MnAl2Te4 in I-42m, (103) surface, ending in Te over Al, from the bulk band edges; r2SCAN+rVV10; EA 4.4 eV
Sm₃MnGaS₇ (112̄0) in P6₃, hexagonal, outermost layer Sm, subsurface SmS₂, from the bulk band edges; DFT (r2SCAN) (remark: 4f levels left out); EA 2.2 eV
Tm(NO₃)₃ (101) in P2₁/c, monoclinic, outermost layer O (out of NO₃), subsurface O (out of NO), half a layer of O, N (out of NO), TmO, NO₂ (out of NO₃) and NO₂, from the bulk band edges; hybrid DFT (HSE06) (remark: 4f levels left out); EA 3.8 eV
Ba₂In₂O₅ (010) in Pmm2, orthorhombic, outermost layer half a layer of InO₂, subsurface Ba, from the bulk band edges; DFT (r2SCAN); EA 4.5 eV
Eu₂W₃O₁₂ (010) in C2/c, monoclinic, outermost layer 4 O, subsurface 2 O, from the bulk band edges; DFT (r2SCAN); EA 7.3 eV
SrZrO₃ (010) in Cmcm, orthorhombic, outermost layer O, subsurface Zr₂O₂, from the bulk band edges; DFT (r2SCAN); EA 1.8 eV
trigonal K₂GeF₆ (011̄1), outermost layer 2 F, subsurface F, from the bulk band edges; DFT (r2SCAN); EA 2.2 eV
Cu₂GaAlO₄ (101̄0) in P3̄m1, trigonal, outermost layer CuO₂, subsurface GaAl, from the bulk band edges; DFT (r2SCAN); EA 3.5 eV
HfS₃ (001) in P2₁/m, monoclinic, outermost layer 2 S, subsurface Hf, from the bulk band edges; r2SCAN+rVV10; EA 4.8 eV
Ba₂CaO₂F₂ (101) in I4/mmm, tetragonal, outermost layer F, subsurface Ba, from the bulk band edges; DFT (r2SCAN); EA 0.2 eV
Cu₂HgSiS₄ (110) in Pmn2₁, orthorhombic, outermost layer HgS, subsurface CuS, from the bulk band edges; hybrid DFT (HSE06); EA 4.0 eV
TiSnO₄ (110) in I4₁md, tetragonal, outermost layer 2 O, subsurface TiSn, from the bulk band edges; DFT (r2SCAN); EA 5.7 eV